Calculated properties

| Crystal | Space group | Method | Remark | E_f [eV/atom] |
|---|---|---|---|---|
| rhombohedral TiSn3S8 | R-3m | GGA-PBEsol | - | -0.62 |
| orthorhombic Ba2SrTi3O9 | Amm2 | GGA-PBE | doubtful: it includes the strain energy of another functional's geometry | -3.09 |
| monoclinic ordered GeS0.25Se0.5Te0.25 | Pm | GGA-PBEsol | doubtful: it includes the strain energy of another functional's geometry | -0.19 |
| cubic EuOs4Bi12 | Im-3 | PBE+U | - | 0.18 |